Relaxed structures from a DFT study of these cases:
- dicarbonyl(methylcyclopentadienyl)(nitrosyl)molybdenum adsorbed on a full inhibitor layer of bis(dimethylamino)dimethylsilane (bound by SiMe2(NMe2)2 + H* → SiC4H12N* + C2H7N; 2.1 per nm²) on amorphous SiO2 with 4.1 OH per nm²
- the reaction O-H* + Mo(MeCp)(CO)2(NO) → O-Mo(CO)2(NO)* + MeCpH (Mo(MeCp)(CO)2(NO) = dicarbonyl(methylcyclopentadienyl)(nitrosyl)molybdenum) at a full inhibitor layer of bis(dimethylamino)dimethylsilane (bound by SiMe2(NMe2)2 + H* → SiC4H12N* + C2H7N; 2.1 per nm²) on amorphous SiO2 with 4.1 OH per nm²
- the reaction [C4H12NSi]* + Mo(MeCp)(CO)2(NO) → [C4H12NSi]Mo(MeCp)(CO)(NO)* + CO (Mo(MeCp)(CO)2(NO) = dicarbonyl(methylcyclopentadienyl)(nitrosyl)molybdenum) at a full inhibitor layer of bis(dimethylamino)dimethylsilane (bound by SiMe2(NMe2)2 + H* → SiC4H12N* + C2H7N; 2.1 per nm²) on amorphous SiO2 with 4.1 OH per nm²
- the reaction Mo(MeCp)(CO)2(NO) → Mo(MeCp)(CO)(NO)* + CO (Mo(MeCp)(CO)2(NO) = dicarbonyl(methylcyclopentadienyl)(nitrosyl)molybdenum) at a full inhibitor layer of bis(dimethylamino)dimethylsilane (bound by SiMe2(NMe2)2 + H* → SiC4H12N* + C2H7N; 2.1 per nm²) on amorphous SiO2 with 4.1 OH per nm²
- dicarbonyl(methylcyclopentadienyl)(nitrosyl)molybdenum adsorbed on a full inhibitor layer of bis(dimethylamino)dimethylsilane (bound by SiMe2(NMe2)2 + H* → SiC4H12N* + C2H7N; 2.1 per nm²), less one molecule per cell, on amorphous SiO2 with 4.1 OH per nm²
- the reaction O-H* + Mo(MeCp)(CO)2(NO) → O-Mo(CO)2(NO)* + MeCpH (Mo(MeCp)(CO)2(NO) = dicarbonyl(methylcyclopentadienyl)(nitrosyl)molybdenum) at a full inhibitor layer of bis(dimethylamino)dimethylsilane (bound by SiMe2(NMe2)2 + H* → SiC4H12N* + C2H7N; 2.1 per nm²), less one molecule per cell, on amorphous SiO2 with 4.1 OH per nm²
- the reaction Mo(MeCp)(CO)2(NO) → Mo(MeCp)(CO)(NO)* + CO (Mo(MeCp)(CO)2(NO) = dicarbonyl(methylcyclopentadienyl)(nitrosyl)molybdenum) at a full inhibitor layer of bis(dimethylamino)dimethylsilane (bound by SiMe2(NMe2)2 + H* → SiC4H12N* + C2H7N; 2.1 per nm²), less one molecule per cell, on amorphous SiO2 with 4.1 OH per nm²
- the reaction [C4H12NSi]* + Mo(MeCp)(CO)2(NO) → [C4H12NSi]Mo(MeCp)(CO)(NO)* + CO (Mo(MeCp)(CO)2(NO) = dicarbonyl(methylcyclopentadienyl)(nitrosyl)molybdenum) at a full inhibitor layer of bis(dimethylamino)dimethylsilane (bound by SiMe2(NMe2)2 + H* → SiC4H12N* + C2H7N; 2.1 per nm²), less one molecule per cell, on amorphous SiO2 with 4.1 OH per nm²

They can include metastable forms and reference structures, such as a clean host or a free molecule. Learned potentials proposed many of the starting structures, and made any amorphous part.

A slab (C20H52MoN4O63Si32), relaxed in r2SCAN+rVV10 with the first 34 atoms held:
172
Lattice="12.0481 0 0 -0.1842 12.0409 0 0 0 32.5" pbc="T T F"
H 6.495 8.504 6
H 1.397 2.37 6.221
H 5.891 4.253 6.189
H 11.44 11.547 6.236
O 0.269 11.591 6.618
O 0.771 2.226 6.933
O 8.161 3.645 7.092
H 10.633 4.226 7.212
Si 6.606 3.958 7.436
Si 6.571 8.685 7.449
Si 0.771 0.764 7.654
O 7.192 10.182 7.744
H 2.94 4.14 7.884
Si 9.444 3.98 8.027
O 5.941 2.668 8.148
O 7.549 7.546 8.092
O 5.076 8.57 8.086
O 2.237 0.405 8.21
O 6.488 5.182 8.481
O 9.145 0.083 8.704
O 11.695 0.874 8.784
O 9.067 5.368 8.81
O 3.884 10.753 8.875
O 9.703 2.679 8.951
Si 7.654 6.183 8.968
Si 7.948 10.878 9.001
Si 3.326 0.06 9.347
Si 10.2 1.178 9.301
Si 4.285 9.267 9.312
O 8.806 9.659 9.647
O 2.968 8.441 9.835
O 6.863 11.426 10.101
O 5.329 9.28 10.562
O 2.308 11.819 10.685
Si 3.005 4.293 9.334
O 3.01 5.89 9.463
O 4.473 1.162 9.661
Si 5.363 2.516 9.665
O 4.374 3.741 9.991
O 1.793 3.603 10.166
O 7.309 6.461 10.518
Si 2.854 7.021 10.573
O 6.537 2.633 10.791
O 10.345 1.099 10.905
Si 9.19 9.472 11.214
O 1.418 6.796 11.29
O 10.678 10.008 11.452
O 11.733 3.253 11.594
O 4.144 7.03 11.572
Si 1.299 3.314 11.686
O 9.009 7.964 11.741
Si 7.097 11.49 11.705
O 9.045 3.16 11.819
Si 4.983 8.394 11.912
O 7.957 0.86 12.026
Si 10.455 2.337 11.959
Si 7.6 2.432 12.001
Si 7.676 7.063 11.965
Si 2.003 0.296 12.131
O 8.157 10.346 12.108
O 1.985 1.929 12.226
O 0.306 11.846 12.325
O 6.412 7.945 12.525
O 1.693 4.58 12.656
Si 1.157 6.122 12.748
Si 11.437 10.6 12.747
O 5.851 11.338 12.727
O 3.997 9.247 12.864
O 7.993 5.91 13.03
O 0.326 9.377 13.234
O 11.679 6.164 13.298
O 2.732 11.605 13.258
O 10.743 1.769 13.438
O 7.036 2.74 13.492
H 4.761 6 13.699
O 1.919 7.164 13.756
O 10.354 11.182 13.821
Si 3.357 10.27 13.945
H 5.056 4.314 14.108
Si 1.134 8.495 14.326
H 7.864 10.186 14.306
Si 5.927 11.301 14.381
Si 10.258 0.629 14.47
C 4.704 5.27 14.507
Si 8.506 5.749 14.565
O 8.692 0.922 14.739
Si 7.357 1.843 14.837
O 9.179 4.298 14.77
H 3.647 5.166 14.763
Si 11.265 6.538 14.852
O 9.68 6.846 14.856
O 2.291 9.473 14.877
O 7.112 10.332 14.89
O 4.534 10.714 14.94
O 6.154 0.767 14.956
O 0.004 7.909 15.325
H 8.79 3.778 15.497
O 7.291 6.023 15.58
O 11.743 5.364 15.82
O 11.048 0.697 15.867
H 1.592 0.791 16.028
Si 5.708 5.811 15.959
H 5.112 8.192 15.982
H 10.258 9.517 16.12
O 7.47 2.754 16.154
H 4.136 3.353 16.271
H 2.606 11.59 16.425
H 6.753 3.445 16.468
H 1.585 3.229 16.724
C 5.164 7.402 16.737
H 8.909 10.513 16.679
C 1.897 0.068 16.785
H 2.302 6.192 16.913
C 9.928 10.191 16.911
N 0.654 11.143 17.021
H -0.033 2.649 17.074
N 5.732 4.457 17.099
Si 11.057 11.653 17.108
H 4.941 0.167 17.225
C 4.535 3.623 17.249
H 4.188 7.335 17.221
C 0.747 3.328 17.42
Si 0.175 5.082 17.383
H 5.896 7.73 17.48
H 1.939 9.558 17.495
H 2.18 0.622 17.695
H 7.534 0.666 17.676
C 1.576 6.256 17.729
H 9.374 6.632 17.746
H 4.803 2.702 17.776
H 3.749 4.122 17.829
H 1.252 7.295 17.79
H 9.868 9.614 17.838
C 1.082 10.092 17.923
C 5.389 11.68 17.921
H 10.924 7.412 18.07
H 0.28 9.367 18.074
C 6.765 11.927 18.145
H 9.236 4.06 18.176
H 7.186 5.41 18.293
H 1.095 3.009 18.405
C 6.319 4.758 18.411
C 10.244 6.632 18.423
N 10.917 5.347 18.464
C 10.842 0.487 18.706
H 9.861 0.971 18.683
H 2.081 6.001 18.663
C 5.003 10.578 18.742
H 4.023 10.125 18.776
H 11.585 1.248 18.948
H 6.653 3.836 18.893
C 10.041 4.274 18.897
H 1.385 10.477 18.912
H 10.606 3.357 19.05
H 5.595 5.249 19.073
C 7.229 10.983 19.107
H 9.894 6.92 19.422
C 6.144 10.142 19.473
H 8.236 10.907 19.489
H 10.654 11.809 19.531
H 6.489 8.067 19.813
H 9.568 4.535 19.851
Mo 5.801 0.343 20.15
C 4.095 1.341 20.147
O 3.1 1.921 20.096
C 6.215 8.96 20.383
N 6.748 1.766 20.758
H 5.255 8.764 20.862
O 7.425 2.666 21.088
H 6.964 9.099 21.162
C 5.22 11.73 21.978
O 5.019 11.291 23.022

A slab (C20H52MoN4O63Si32), relaxed in r2SCAN+rVV10 with the first 34 atoms held:
172
Lattice="12.0481 0 0 -0.1842 12.0409 0 0 0 32.5" pbc="T T F"
H 6.495 8.504 6
H 1.397 2.37 6.221
H 5.891 4.253 6.189
H 11.44 11.547 6.236
O 0.269 11.591 6.618
O 0.771 2.226 6.933
O 8.161 3.645 7.092
H 10.633 4.226 7.212
Si 6.606 3.958 7.436
Si 6.571 8.685 7.449
Si 0.771 0.764 7.654
O 7.192 10.182 7.744
H 2.94 4.14 7.884
Si 9.444 3.98 8.027
O 5.941 2.668 8.148
O 7.549 7.546 8.092
O 5.076 8.57 8.086
O 2.237 0.405 8.21
O 6.488 5.182 8.481
O 9.145 0.083 8.704
O 11.695 0.874 8.784
O 9.067 5.368 8.81
O 3.884 10.753 8.875
O 9.703 2.679 8.951
Si 7.654 6.183 8.968
Si 7.948 10.878 9.001
Si 3.326 0.06 9.347
Si 10.2 1.178 9.301
Si 4.285 9.267 9.312
O 8.806 9.659 9.647
O 2.968 8.441 9.835
O 6.863 11.426 10.101
O 5.329 9.28 10.562
O 2.308 11.819 10.685
Si 3.007 4.293 9.335
O 3.011 5.89 9.466
O 4.473 1.162 9.66
Si 5.364 2.515 9.667
O 4.377 3.742 9.991
O 1.796 3.602 10.168
O 7.307 6.463 10.516
Si 2.852 7.022 10.575
O 6.536 2.626 10.796
O 10.345 1.097 10.904
Si 9.191 9.472 11.213
O 1.416 6.798 11.293
O 10.679 10.007 11.449
O 11.731 3.254 11.59
O 4.141 7.033 11.576
Si 1.297 3.314 11.687
O 9.011 7.964 11.739
Si 7.098 11.491 11.703
O 9.043 3.159 11.815
Si 4.984 8.395 11.914
O 7.964 0.856 12.031
Si 10.454 2.338 11.956
Si 7.602 2.428 12.006
Si 7.679 7.064 11.962
Si 2.003 0.294 12.133
O 8.153 10.342 12.107
O 1.982 1.928 12.228
O 0.308 11.842 12.33
O 6.413 7.942 12.525
O 1.686 4.581 12.658
Si 11.435 10.598 12.747
O 5.846 11.346 12.72
Si 1.151 6.125 12.75
O 4.007 9.251 12.87
O 8.003 5.91 13.022
O 0.318 9.374 13.243
O 11.673 6.173 13.301
O 2.734 11.605 13.259
O 10.743 1.77 13.436
O 7.043 2.733 13.499
H 4.812 5.855 13.588
O 1.916 7.163 13.758
O 10.34 11.181 13.809
Si 3.358 10.271 13.95
H 5.079 4.194 14.105
Si 1.132 8.494 14.333
H 7.872 10.199 14.307
C 4.728 5.175 14.437
Si 5.924 11.308 14.371
Si 10.263 0.627 14.467
Si 8.51 5.741 14.557
O 9.182 4.286 14.742
H 3.664 5.099 14.675
O 8.703 0.932 14.761
Si 7.362 1.844 14.851
Si 11.264 6.539 14.86
O 9.677 6.838 14.872
O 2.293 9.471 14.877
O 7.104 10.327 14.874
O 4.538 10.72 14.946
O 6.16 0.766 14.96
O 0.007 7.905 15.335
H 8.813 3.781 15.488
O 7.285 6.003 15.564
O 11.083 0.682 15.847
O 11.741 5.356 15.815
H 5.307 8.205 15.792
Si 5.688 5.799 15.886
H 1.708 0.656 16.032
H 10.18 9.545 16.109
O 7.459 2.765 16.162
H 1.697 3.28 16.289
H 4.136 3.333 16.295
H 6.752 3.443 16.471
C 5.102 7.432 16.538
H 2.647 11.428 16.555
H 0.18 2.534 16.739
H 8.881 10.578 16.727
H 4.035 7.458 16.766
C 1.75 11.989 16.832
C 9.895 10.216 16.92
N 0.643 11.065 17.018
C 0.938 3.241 17.075
N 5.688 4.513 17.099
H 2.326 6.141 17.115
Si 11.071 11.644 17.102
C 4.487 3.692 17.262
Si 0.231 4.93 17.322
H 6.199 10.157 17.313
H 5.139 0.49 17.413
H 5.644 7.705 17.447
H 10.136 3.204 17.535
H 1.883 9.44 17.485
H 9.046 4.594 17.634
H 2.176 0.521 17.739
H 3.672 4.235 17.754
H 9.853 9.627 17.841
H 4.724 2.818 17.877
C 1.52 6.153 17.854
H 1.148 7.176 17.895
H 0.185 9.232 17.929
C 1.002 9.954 17.885
H 1.403 2.848 17.981
C 6.302 10.894 18.095
C 5.82 0.103 18.153
C 9.845 4.05 18.16
H 7.08 5.575 18.274
C 6.235 4.898 18.404
N 10.98 4.906 18.443
H 9.81 0.878 18.637
C 10.848 0.532 18.664
H 9.868 6.704 18.689
H 11.492 1.398 18.827
H 1.956 5.913 18.826
H 6.597 4.012 18.935
H 1.244 10.267 18.912
H 5.481 5.395 19.028
H 9.415 3.646 19.086
C 10.598 6.07 19.219
C 7.141 10.784 19.242
C 6.255 0.764 19.344
H 11.469 6.679 19.459
O 3.448 8.25 19.543
H 7.793 9.957 19.479
H 10.773 11.911 19.529
H 5.935 1.737 19.686
N 3.996 9.272 19.723
Mo 4.877 10.841 19.964
C 7.004 11.974 20.014
H 10.138 5.76 20.164
C 3.2 11.831 20.283
O 2.424 0.405 20.452
H 8.873 0.778 21.007
C 7.938 0.271 21.261
H 8.004 11.418 21.831
H 7.361 0.936 21.904
C 5.028 10.528 21.909
O 5.172 10.355 23.038

A slab (C20H52MoN4O63Si32), relaxed in r2SCAN+rVV10 with the first 34 atoms held:
172
Lattice="12.0481 0 0 -0.1842 12.0409 0 0 0 32.5" pbc="T T F"
H 6.495 8.504 6
H 1.397 2.37 6.221
H 5.891 4.253 6.189
H 11.44 11.547 6.236
O 0.269 11.591 6.618
O 0.771 2.226 6.933
O 8.161 3.645 7.092
H 10.633 4.226 7.212
Si 6.606 3.958 7.436
Si 6.571 8.685 7.449
Si 0.771 0.764 7.654
O 7.192 10.182 7.744
H 2.94 4.14 7.884
Si 9.444 3.98 8.027
O 5.941 2.668 8.148
O 7.549 7.546 8.092
O 5.076 8.57 8.086
O 2.237 0.405 8.21
O 6.488 5.182 8.481
O 9.145 0.083 8.704
O 11.695 0.874 8.784
O 9.067 5.368 8.81
O 3.884 10.753 8.875
O 9.703 2.679 8.951
Si 7.654 6.183 8.968
Si 7.948 10.878 9.001
Si 3.326 0.06 9.347
Si 10.2 1.178 9.301
Si 4.285 9.267 9.312
O 8.806 9.659 9.647
O 2.968 8.441 9.835
O 6.863 11.426 10.101
O 5.329 9.28 10.562
O 2.308 11.819 10.685
Si 3.005 4.294 9.334
O 3.009 5.89 9.465
O 4.473 1.162 9.661
Si 5.363 2.515 9.666
O 4.374 3.741 9.991
O 1.793 3.604 10.168
O 7.309 6.463 10.517
Si 2.853 7.022 10.574
O 6.537 2.631 10.792
O 10.345 1.096 10.905
Si 9.193 9.473 11.213
O 1.418 6.798 11.293
O 10.681 10.007 11.448
O 11.731 3.251 11.595
O 4.144 7.031 11.573
Si 1.297 3.315 11.688
O 9.012 7.965 11.739
Si 7.097 11.489 11.705
O 9.045 3.157 11.817
Si 4.984 8.394 11.913
O 7.957 0.858 12.03
Si 10.455 2.334 11.96
Si 7.601 2.43 12.002
Si 7.68 7.065 11.963
Si 2.002 0.296 12.131
O 8.158 10.345 12.107
O 1.983 1.93 12.227
O 0.306 11.844 12.327
O 6.413 7.944 12.525
O 1.686 4.582 12.659
Si 11.437 10.597 12.745
O 5.85 11.335 12.725
Si 1.153 6.126 12.75
O 3.999 9.247 12.866
O 8.005 5.913 13.025
O 0.323 9.374 13.234
O 11.675 6.176 13.3
O 2.732 11.606 13.258
O 10.744 1.764 13.44
O 7.04 2.74 13.493
H 4.81 5.912 13.621
O 1.919 7.164 13.759
O 10.349 11.175 13.816
Si 3.357 10.271 13.945
H 5.067 4.238 14.095
Si 1.133 8.496 14.329
H 7.866 10.187 14.31
Si 5.926 11.301 14.379
Si 10.259 0.621 14.469
C 4.725 5.212 14.453
Si 8.513 5.74 14.559
O 8.697 0.926 14.75
O 9.189 4.284 14.734
H 3.661 5.136 14.693
Si 7.359 1.845 14.839
Si 11.268 6.541 14.86
O 9.681 6.836 14.877
O 2.29 9.476 14.877
O 7.109 10.331 14.889
O 4.533 10.718 14.94
O 6.156 0.767 14.951
O 0.007 7.912 15.333
H 8.835 3.779 15.486
O 7.292 5.998 15.57
O 11.76 5.362 15.812
H 5.203 8.188 15.843
O 11.059 0.676 15.863
Si 5.699 5.792 15.91
H 1.663 0.703 16.138
H 10.192 9.531 16.15
O 7.466 2.751 16.159
H 4.174 3.303 16.222
H 1.688 3.28 16.338
H 6.761 3.444 16.469
H 2.6 11.432 16.535
C 5.129 7.412 16.61
H 8.859 10.547 16.714
H 0.155 2.543 16.753
C 9.874 10.21 16.943
C 1.723 11.986 16.882
H 4.099 7.393 16.969
C 0.912 3.243 17.108
N 5.703 4.473 17.085
N 0.611 11.068 17.058
Si 11.036 11.648 17.126
H 4.919 0.251 17.196
C 4.526 3.609 17.208
H 2.34 6.097 17.153
Si 0.215 4.937 17.332
H 5.774 7.729 17.434
H 1.827 9.421 17.495
H 10.128 3.201 17.584
H 9.028 4.587 17.607
H 7.523 0.632 17.689
H 3.704 4.095 17.744
H 2.189 0.46 17.816
H 4.8 2.708 17.767
C 1.52 6.144 17.875
H 1.164 7.174 17.888
H 9.812 9.631 17.869
C 0.97 9.958 17.919
C 5.328 11.743 17.908
H 1.357 2.849 18.023
H 0.143 9.25 17.998
C 9.82 4.07 18.168
C 6.711 11.926 18.155
H 7.066 5.507 18.32
C 6.229 4.814 18.413
N 10.947 4.946 18.432
H 9.817 6.745 18.576
C 10.835 0.544 18.69
H 9.807 0.917 18.702
C 4.877 10.666 18.729
H 11.497 1.4 18.838
H 3.875 10.262 18.751
H 6.589 3.914 18.918
H 1.922 5.897 18.86
H 1.248 10.279 18.938
H 5.458 5.275 19.043
H 9.378 3.707 19.104
C 10.541 6.139 19.149
C 7.113 10.968 19.132
H 11.402 6.767 19.379
C 5.983 10.181 19.483
H 8.11 10.848 19.531
H 10.772 11.927 19.556
H 6.207 8.093 19.843
Mo 5.736 0.41 20.137
C 4.061 1.458 20.114
O 3.085 2.069 20.053
H 10.063 5.867 20.097
C 5.977 9.005 20.403
N 6.709 1.816 20.745
H 5.003 8.868 20.87
O 7.397 2.705 21.08
H 6.724 9.109 21.189
C 5.123 11.826 21.967
O 4.898 11.407 23.014

A slab (C12H45N3O60Si32), relaxed in r2SCAN+rVV10 with the first 34 atoms held:
152
Lattice="12.0481 0 0 -0.1842 12.0409 0 0 0 27.5" pbc="T T F"
H 6.495 8.504 6
H 1.397 2.37 6.221
H 5.891 4.253 6.189
H 11.44 11.547 6.235
O 0.269 11.591 6.618
O 0.771 2.226 6.933
O 8.161 3.645 7.092
H 10.633 4.226 7.212
Si 6.606 3.958 7.436
Si 6.571 8.685 7.449
Si 0.771 0.764 7.654
O 7.192 10.182 7.743
H 2.94 4.14 7.884
Si 9.444 3.98 8.027
O 5.941 2.668 8.148
O 7.549 7.546 8.092
O 5.076 8.57 8.086
O 2.237 0.405 8.21
O 6.488 5.182 8.481
O 9.145 0.083 8.704
O 11.695 0.874 8.784
O 9.067 5.368 8.81
O 3.884 10.753 8.875
O 9.703 2.679 8.951
Si 7.654 6.183 8.968
Si 7.948 10.878 9
Si 3.326 0.06 9.347
Si 10.2 1.178 9.301
Si 4.285 9.267 9.312
O 8.806 9.659 9.647
O 2.968 8.441 9.835
O 6.863 11.426 10.101
O 5.329 9.28 10.562
O 2.308 11.819 10.685
Si 3.01 4.297 9.333
O 3.021 5.893 9.463
O 4.472 1.162 9.659
Si 5.364 2.514 9.666
O 4.377 3.742 9.99
O 1.798 3.615 10.17
O 7.308 6.462 10.517
Si 2.858 7.023 10.573
O 6.533 2.627 10.795
O 10.344 1.085 10.904
Si 9.182 9.47 11.217
O 1.416 6.807 11.278
O 10.672 10 11.455
O 11.724 3.255 11.568
O 4.137 7.035 11.584
Si 1.288 3.32 11.683
Si 7.09 11.497 11.705
O 9.047 3.158 11.775
O 9.002 7.963 11.753
Si 10.452 2.336 11.941
Si 4.979 8.399 11.919
O 7.955 0.863 12.04
Si 7.606 2.438 11.999
Si 7.671 7.059 11.966
Si 1.997 0.299 12.129
O 8.148 10.348 12.105
O 1.972 1.935 12.226
O 0.298 11.849 12.315
O 6.41 7.941 12.524
O 1.643 4.593 12.662
Si 1.129 6.144 12.73
Si 11.426 10.609 12.744
O 5.836 11.356 12.716
O 4.001 9.256 12.874
O 7.977 5.892 13.021
O 11.634 6.234 13.245
O 0.309 9.391 13.254
O 2.717 11.605 13.259
O 10.753 1.785 13.427
O 7.085 2.787 13.494
H 4.961 5.523 13.545
O 1.888 7.166 13.759
O 10.336 11.195 13.808
Si 3.361 10.282 13.956
Si 1.125 8.508 14.334
H 7.891 10.273 14.297
H 4.917 3.978 14.384
Si 5.926 11.342 14.374
Si 10.266 0.644 14.463
O 9.329 4.175 14.532
C 4.721 5.045 14.499
Si 8.551 5.605 14.509
H 3.65 5.182 14.664
O 8.715 0.958 14.762
Si 7.383 1.892 14.847
Si 11.242 6.565 14.811
O 6.187 0.803 14.939
O 9.64 6.765 14.907
O 2.29 9.476 14.883
O 7.118 10.369 14.864
O 4.535 10.756 14.94
H 10.187 4.15 14.976
H 5.83 8.129 15.066
O -0.022 7.909 15.327
O 7.344 5.554 15.566
O 11.72 5.302 15.689
O 11.097 0.7 15.837
Si 5.706 5.808 15.87
C 5.49 7.642 15.981
H 7.478 3.72 16.131
H 4.438 7.898 16.132
H 1.698 0.681 16.232
O 7.33 2.766 16.191
H 1.691 3.245 16.246
H 10.096 9.576 16.238
H 4.216 3.456 16.543
H 0.145 2.571 16.728
H 8.808 10.681 16.732
H 2.593 11.394 16.682
H 2.493 6.045 16.841
H 6.061 8.09 16.797
C 0.93 3.264 17.032
C 9.802 10.307 16.994
C 1.709 11.961 16.987
N 0.569 11.066 17.112
Si 11.016 11.705 17.136
Si 0.312 4.992 17.21
N 5.32 5.05 17.352
C 4.613 3.794 17.499
H 1.377 7.22 17.54
H 10.084 3.485 17.589
C 1.691 6.177 17.573
H 1.761 9.417 17.588
H 9.1 4.952 17.732
H 2.141 0.431 17.932
H 1.387 2.89 17.95
H 5.27 3.003 17.881
H 9.702 9.785 17.949
H 0.043 9.22 17.964
C 0.871 9.932 17.965
H 3.771 3.906 18.196
C 9.901 4.365 18.208
N 11.116 5.145 18.377
H 6.432 6.447 18.462
C 10.801 0.678 18.647
H 9.782 1.072 18.59
C 5.882 5.515 18.603
H 2.122 5.98 18.558
H 10.177 7.039 18.629
H 11.478 1.524 18.779
H 6.576 4.777 19.029
H 1.079 10.22 19.009
C 10.889 6.363 19.13
H 9.522 4.013 19.175
H 5.095 5.697 19.348
H 11.824 6.903 19.28
H 10.864 0.059 19.546
H 10.478 6.128 20.119

A slab (C20H52MoN4O63Si32), relaxed in r2SCAN+rVV10 with the first 34 atoms held:
172
Lattice="12.0481 0 0 -0.1842 12.0409 0 0 0 32.5" pbc="T T F"
H 6.495 8.504 6
H 1.397 2.37 6.221
H 5.891 4.253 6.189
H 11.44 11.547 6.236
O 0.269 11.591 6.618
O 0.771 2.226 6.933
O 8.161 3.645 7.092
H 10.633 4.226 7.212
Si 6.606 3.958 7.436
Si 6.571 8.685 7.449
Si 0.771 0.764 7.654
O 7.192 10.182 7.744
H 2.94 4.14 7.884
Si 9.444 3.98 8.027
O 5.941 2.668 8.148
O 7.549 7.546 8.092
O 5.076 8.57 8.086
O 2.237 0.405 8.21
O 6.488 5.182 8.481
O 9.145 0.083 8.704
O 11.695 0.874 8.784
O 9.067 5.368 8.81
O 3.884 10.753 8.875
O 9.703 2.679 8.951
Si 7.654 6.183 8.968
Si 7.948 10.878 9.001
Si 3.326 0.06 9.347
Si 10.2 1.178 9.301
Si 4.285 9.267 9.312
O 8.806 9.659 9.647
O 2.968 8.441 9.835
O 6.863 11.426 10.101
O 5.329 9.28 10.562
O 2.308 11.819 10.685
Si 3.013 4.299 9.334
O 3.005 5.894 9.467
O 4.474 1.164 9.661
Si 5.368 2.516 9.669
O 4.384 3.747 9.99
O 1.803 3.61 10.168
O 7.304 6.474 10.513
Si 2.849 7.023 10.581
O 6.549 2.628 10.795
O 10.321 1.077 10.906
Si 9.194 9.481 11.217
O 1.412 6.802 11.302
O 10.669 10.037 11.481
O 11.739 3.231 11.562
O 4.142 7.023 11.577
Si 1.308 3.316 11.687
O 9.006 7.972 11.742
Si 7.088 11.483 11.702
Si 10.475 2.31 11.947
O 9.056 3.145 11.872
Si 4.97 8.397 11.912
Si 7.582 2.426 12.035
Si 7.662 7.084 11.959
Si 2.006 0.301 12.134
O 7.926 0.854 12.073
O 8.162 10.354 12.106
O 1.998 1.936 12.219
O 0.295 11.885 12.33
O 6.404 7.965 12.527
O 1.665 4.587 12.662
O 5.826 11.275 12.682
Si 1.135 6.131 12.761
O 3.961 9.234 12.849
Si 11.416 10.652 12.776
O 7.959 5.925 13.019
O 11.655 6.16 13.321
O 0.311 9.433 13.26
O 2.723 11.597 13.258
O 10.754 1.805 13.447
O 7.055 2.806 13.515
H 9.308 3.848 13.722
O 1.878 7.183 13.769
Si 3.357 10.265 13.944
O 10.334 11.249 13.852
H 4.458 6.208 14.254
Si 1.112 8.528 14.337
H 7.913 10.228 14.273
Si 5.941 11.287 14.334
H 4.955 4.522 14.417
Si 10.248 0.701 14.518
Si 8.518 5.703 14.528
O 9.25 4.261 14.592
O 6.182 0.758 14.837
O 8.711 1.065 14.827
Si 7.316 1.925 14.907
Si 11.231 6.568 14.865
O 9.64 6.837 14.882
O 2.296 9.472 14.887
O 7.155 10.354 14.855
O 4.562 10.688 14.911
C 4.604 5.394 14.971
O 3.451 2.46 15.282
O -0.045 7.953 15.316
H 3.624 5.165 15.391
O 7.347 5.851 15.597
H 5.774 8.347 15.734
H 1.604 0.79 15.833
O 11.086 0.773 15.887
O 11.69 5.43 15.885
C 4.216 2.607 16.13
O 7.103 2.763 16.228
Si 5.847 5.971 16.207
H 2.667 11.661 16.293
H 10.238 9.622 16.371
C 1.937 0.117 16.622
C 5.548 7.755 16.625
H 1.596 3.366 16.676
H 8.95 10.725 16.844
H 2.367 6.402 16.904
H 4.511 7.964 16.899
N 0.727 11.169 16.914
C 9.95 10.373 17.11
Si 11.177 11.773 17.141
H 0.036 2.791 17.222
Si 0.233 5.215 17.408
H 6.196 8.137 17.418
H 2.204 0.727 17.503
C 0.845 3.482 17.46
H 2.066 9.669 17.505
C 5.294 0.689 17.598
Mo 5.53 2.647 17.587
H 1.167 7.49 17.577
H 8.039 4.815 17.744
C 1.577 6.484 17.655
O 4.909 11.599 17.675
N 5.926 5.013 17.75
H 10.665 7.428 17.823
C 1.191 10.201 17.892
H 0.409 9.467 18.101
H 9.874 9.88 18.083
H 7.734 0.034 18.246
H 3.905 5.354 18.267
H 1.302 3.196 18.408
C 7.258 5.266 18.352
H 7.456 6.342 18.433
H 8.257 2.702 18.595
N 11.019 5.486 18.551
H 2.025 6.388 18.647
C 11.274 0.695 18.742
H 10.517 1.48 18.732
C 4.895 5.516 18.688
C 10.564 6.849 18.744
N 4.198 2.638 18.807
H 1.487 10.67 18.847
H 0.189 1.167 18.947
H 5.024 6.584 18.898
H 9.504 6.868 19.023
C 7.824 0.546 19.209
C 7.624 2.031 19.158
H 7.291 4.852 19.361
H 11.17 3.641 19.534
H 11.123 7.373 19.537
H 11.061 0.023 19.579
H 8.841 0.328 19.558
O 3.34 2.587 19.619
H 4.952 4.972 19.632
C 10.802 4.651 19.712
H 6.02 10.171 19.669
H 9.731 4.58 19.944
C 6.721 2.362 20.126
C 6.84 0.078 20.237
H 6.453 3.36 20.445
C 6.435 10.684 20.542
H 11.304 5.042 20.612
C 6.223 1.155 20.768
H 7.376 10.181 20.787
H 5.745 10.553 21.375
H 5.46 1.14 21.534
